BiSbSeTe2, ultrathin sheet / r2SCAN+D3(BJ) (remark: doubtful) / ionization potential: 5.29 eV
Sb2Te3, sheet, two layers, turned 180°, Te over Te / PBE+D3(BJ) / ionization potential: 4.71 eV